First-principles data

## bare Al(111), F atom (in F5Mo; bonded to Mo) of the adsorbed product of the step MoF6 → MoF5* + F*, coverage 0.91 per nm²
r2SCAN ΔSCF on r2SCAN+rVV10 geometries results
remark: not checked against measurements; the product may have lower forms
initial-state part of the F 1s shift (relative to F bonded to Mo in gaseous MoF6, after adding the adsorbate-free surface's work function): -3.49 eV

## bare (111)-oriented copper surface, F atom (bonded to Mo; F-Mo 1.83 Å; one of 2 alike) of intact adsorbed MoF6, surface coverage 1.14 nm⁻²
r2SCAN ΔSCF on r2SCAN+rVV10 geometries results
remark: not checked against measurements
initial-state part of the F 1s shift (relative to F bonded to Mo in gaseous MoF6, after adding the adsorbate-free surface's work function): -1.50 eV

## hydroxylated α-Al2O3 (0001) facet with bridge-bonded OH at a surface concentration of 15.3/nm², F atom (bonded to Nb; accepting an H bond from O; one of 5 alike) of intact adsorbed NbF5, surface coverage 0.73 nm⁻²
r2SCAN ΔSCF on r2SCAN+rVV10 geometries results
remark: not checked against measurements; a bond of the surface opens
initial-state part of the F 1s shift (relative to F bonded to Nb in gaseous NbF5, 1.84 Å from its heavy neighbour): -2.08 eV